Calculated properties

O-vacancy defect near the interface of an amorphous La$_{2}$O$_{3}$ film on amorphous HfO$_{2}$, 5.4 Å into the amorphous HfO2 from interface 1, total charge +1, reaction: H in the O vacancy → the vacancy + H on a nearby anion; r²SCAN (remark: one path at one site in one model; not checked against measurements); energy of reaction (final minus initial state): 2.77 eV
Ge_2Si≡Ge• near SiO$_{2}$ on relaxed Si$_{0.25}$Ge$_{0.75}$(001), 0.5 Å into the Si0.25Ge0.75 from interface 2, total charge 0, reaction: Ge• + HCl → Ge-Cl + H; r²SCAN (remark: one path at one site in one model; not checked against measurements); energy of reaction (final minus initial state): 1.16 eV